Computed values

At the hybrid DFT (HSE06) level, a Ti atom occupying a Hf lattice site in HfZrO4 [Pc] (total magnetization (μB): 0 for q = 0, 1 for q = -1) (remark: such energies were too low in their lab check) shows a vertical emission energy for radiative electron capture at charge state 0 of 0.79 eV and a vertical electron photoionization energy of the defect in charge state -1 of 2.99 eV. At the LAK on r2SCAN+rVV10 geometries level, 2H-MoS2 (P63/mmc) with Te on 2.08% of the S sites (7.7×10²⁰ cm⁻³) (bulk layered crystal, periodic array of neutral dopants, at the undoped r2SCAN+rVV10 lattice, no spin-orbit coupling) (remark: the same calculation in HSE06 missed its lab check) shows a calculated bandgap shift upon doping, measured between the host-like band edges of -0.032 eV. At the HSE06-D3(BJ)//r2SCAN+rVV10 level, the reaction SiH3(NiPr2) → SiH3* + NiPr2* (dissociative adsorption) on monoclinic HfO2(-111), bare (cell area 1.31 nm²) (remark: r2SCAN+rVV10 missed its lab check on barriers; a higher saddle may lie on the way) shows an energy barrier relative to the adsorbed reactants of 0.08 eV, a relative energy of the TS (separated reactants = 0) of -1.55 eV, a reverse activation energy of 0.02 eV and an effective activation barrier E_eff (maximum height of any state above any preceding state) of 0.08 eV. According to r2SCAN-D4/SMD//B3LYP-D4, the aqueous cleavage of the Ga-N bond of Ga(NH2)2(NH3)-NHGa(NH2)2(NH3) (a cluster model of GaN) by HF (3 further explicit waters, etchant at 1 mol/L, a path on which the metal first binds the new group) (remark: this method missed its lab check; includes the metal's uptake of water; the metal may hold too few waters; forms with a further bridge, which can be much lower, were left out) has a complexation free energy at 25 °C (reactant complex minus separated reactants) of -180.8 kJ mol⁻¹, a Gibbs free energy of the first transition state (Ga-F bond formation) relative to the separated reactants at 25 °C of -137.3 kJ mol⁻¹, a Gibbs free energy change from the separated reactants to the bond-intact intermediate bearing a new non-water ligand on the metal center at 25 °C of -158.7 kJ mol⁻¹, a ΔG of TS2 vs. separated reactants (Ga–N cleavage, 25 °C) of -119.5 kJ mol⁻¹ and a free energy of the product complex with respect to the isolated reactants at 25 °C of -171.4 kJ mol⁻¹.